Simulation summary

crystal  symmetry  system  theory  result
AlPb2TaO6  Amm2  on the lattice of ScPb2TaO6  GGA-PBE  average distance from each atom to its closest neighbor 2.027 Å; mean distance d<sub>avg</sub> of the 6 nearest atoms from the Al site 2.097 Å
HfGeSi<sub>2</sub>O<sub>8</sub>  Pmmm  uniaxially strained by +3.6% along [100], zero transverse strain  GGA-PBE  average distance from each atom to its closest neighbor 1.886 Å; shortest Ge–neighbor distance in the first coordination shell 1.844 Å; maximum distance from Ge to its first-shell neighbors 1.981 Å
NbS<sub>2</sub> (niobium disulfide)  -  2D slab, isotropic in-plane strain of +1.5%  GGA-PBEsol  average distance from each atom to its closest neighbor 2.473 Å; thickness between the outermost atoms 3.083 Å; shortest S–neighbor distance in the first coordination shell 2.473 Å; maximum distance from S to its first-shell neighbors 2.473 Å
MoZrTi<sub>2</sub>Si<sub>4</sub>  Pm  uniaxially strained by -3% along [001], zero transverse strain  GGA-PBE  average distance from each atom to its closest neighbor 2.490 Å; shortest Zr–neighbor distance in the first coordination shell 2.608 Å; maximum distance from Zr to its first-shell neighbors 2.804 Å
TaPO<sub>5</sub>  C2/c  in the VPO<sub>5</sub> lattice  r²SCAN  average distance from each atom to its closest neighbor 1.614 Å; mean distance d<sub>avg</sub> of the 6 nearest atoms from the Ta site 1.936 Å
HfSi (hafnium monosilicide)  Pnma  in the PtSi lattice  GGA-PBE  average distance from each atom to its closest neighbor 2.453 Å; mean distance d<sub>avg</sub> of the 10 nearest atoms from the Hf site 2.799 Å
Al<sub>4</sub>NPSb<sub>2</sub>  R3m  in the Ga<sub>4</sub>NPSb<sub>2</sub> lattice  GGA-PBEsol  average distance from each atom to its closest neighbor 2.310 Å; d<sub>avg</sub> (Al site to first-shell neighbours) 2.403 Å
Co<sub>4</sub>TaScLi<sub>2</sub>  R-3m  in the Li<sub>2</sub>ScTaRh<sub>4</sub> lattice  GGA-PBE  average distance from each atom to its closest neighbor 2.565 Å; d<sub>avg</sub> (Co site to first-shell neighbours) 2.765 Å
ordered Ge<sub>0.125</sub>Si<sub>0.875</sub>  P-43m  -2.25% biaxial strain in (001), no Poisson relaxation  GGA-PBEsol  average distance from each atom to its closest neighbor 2.324 Å; shortest Ge–neighbor distance in the first coordination shell 2.352 Å; maximum distance from Ge to its first-shell neighbors 2.352 Å
AlB2-type zirconium diboride  -  -3.6% biaxial strain in (0001), no Poisson relaxation  GGA-PBE  average distance from each atom to its closest neighbor 2.008 Å; shortest B–neighbor distance in the first coordination shell 1.763 Å; maximum distance from B to its first-shell neighbors 1.763 Å
ordered BaZr<sub>0.5</sub>Ti<sub>0.5</sub>O<sub>3</sub>  P4/mmm  uniaxially strained by +2.4% along [100], zero transverse strain  DFT-LDA  average distance from each atom to its closest neighbor 2.175 Å; shortest Ti–neighbor distance in the first coordination shell 1.981 Å; maximum distance from Ti to its first-shell neighbors 2.040 Å
La2YAl3O9  Cmmm  +3% biaxial strain in the (001) plane, other dimensions held  GGA-PBE  average distance from each atom to its closest neighbor 2.076 Å; shortest Al–neighbor distance in the first coordination shell 1.889 Å; maximum distance from Al to its first-shell neighbors 1.967 Å
Ca<sub>6</sub>N<sub>2</sub>SbAs  Fm-3m  +2.4% biaxial strain in (110), no Poisson relaxation  GGA-PBE  average distance from each atom to its closest neighbor 2.641 Å; shortest As–neighbor distance in the first coordination shell 3.411 Å; maximum distance from As to its first-shell neighbors 3.493 Å
Al<sub>2</sub>NP  R3m  uniaxially strained by +2% along [1-100], zero transverse strain  GGA-PBEsol  average distance from each atom to its closest neighbor 2.033 Å; shortest N–neighbor distance in the first coordination shell 1.905 Å; maximum distance from N to its first-shell neighbors 2.099 Å
MnFeCo2Ni4  Pmm2  +3.6% uniaxial strain along [001], other dimensions held  GGA-PBEsol  average distance from each atom to its closest neighbor 2.472 Å; shortest Fe–neighbor distance in the first coordination shell 2.469 Å; maximum distance from Fe to its first-shell neighbors 2.505 Å
NbFeS<sub>4</sub>  P-6m2  +4.5% biaxial strain in (0001), no Poisson relaxation  rev-vdW-DF2  average distance from each atom to its closest neighbor 2.412 Å; shortest S–neighbor distance in the first coordination shell 2.329 Å; maximum distance from S to its first-shell neighbors 2.494 Å